Simulation summary

compound; symmetry; case; theory; remark; result
BaCdBiF; P4/nmm; (100) surface, 4.6 Å film; HISS+SOC; -; ionization potential 3.51 eV
hexagonal TaAu5; #189; -; r²SCAN; -; density of states within about 0.2 eV of the Fermi level 0.349 states/eV per atom
tetragonal Co3Pt2Al; #123; (101) surface, thickness t = 10.4 Å; rev-vdW-DF2; -; work function 4.99 eV
rhombohedral In4GaN5; #160; neutral missing N atom (V_N) (site 3 of 5), 30-atom supercell; HSE; doubtful; largest spin moment on one atom 0.061 μB